First-principles data

triclinic YSc$_6$InSiN$_7$ (P$\bar{1}$, triclinic), middle pair / DFT-PBEsol / E(pair) − E(isolated defects) -0.472 eV